When Ni$_3$AgCuGa$_3$ (Pmm2, #25) is calculated with r2SCAN, the a is 2.735 Å, the b-axis lattice constant is 7.361 Å, the unit-cell edge length c is 5.165 Å, the mass density is 8.890 g/cm^3, the mean nearest-neighbour distance is 2.456 Å and the shortest Cu–X distance (X in the first shell) is 2.523 Å.
We ran r2SCAN on Y$_4$S$_3$O$_4$ (Amm2, #38) and found that its mean atomic volume is 17 A^3/atom.
We ran PBEsol on SrLiP (P63/mmc) (on the lattice of SrLiAs) and found that its second-order elastic constant C$_{33}$ is 60.49 GPa, its second-order elastic constant C$_{44}$ is 33.17 GPa, its VRH Poisson's ratio is 0.150, its isotropic aggregate V$_P$ is 5.102 km s⁻¹, its transverse elastic wave velocity in the polycrystal is 3.273 km s⁻¹ and its elastic-constant Debye temperature T$_D$ is 375.7 K.
We ran r2SCAN+rVV10 on Hf$_2$TiNi$_4$Ge$_4$ (Immm, #71) and found that its mean atomic volume is 14 A^3/atom.
When TiAlN$_2$ (Cm, #8) is calculated with r2SCAN+rVV10, the average DOS within approximately ±0.4 eV of the Fermi level is 0.305 states/eV per atom.
When C$_6$H$_{18}$N$_8$O$_6$S$_2$ (P$\bar{1}$, #2) is calculated with HSE06+BSE, the E$_b$ (lowest direct exciton) is 2.378 eV and the lowest bright exciton energy is 3.483 eV.
We ran M11-L on BaTeCl (C2/m) (remark: doubtful) and found that its electron effective mass is 1.54 mₑ.
When ZnHgAs2P2 (C2) (C2 order with 50% unlike pairs) is calculated with SCAN+rVV10, the average DOS within approximately ±0.4 eV of the Fermi level is 0.069 states/eV per atom.
We ran LDA on AuAlGeSe$_4$ (I$\bar{4}$, #82) and found that its E$_{form}$ is -0.3 eV per atom.
When Pb$_7$Sn$_2$ (P$\bar{3}$1m, #162) is calculated with PBEsol, the E$_{form}$ is 0.0 eV per atom.
When HfTiTa2Si4 (Pmmm) is calculated with RPA@r2SCAN, the E$_{form}$ is -0.3 eV per atom.
We ran MACE-MPA-0 (machine-learned potential) on Co$_2$Cu$_4$AgTi (Pmm2, #25) and found that its lowest zone-centre optic mode frequency (negative when imaginary) is 68.51 1/cm.